DFT results

crystal	symmetry	functional	formation enthalpy [eV/atom]
orthorhombic NiCoGe	#26	PBEsol	-0.29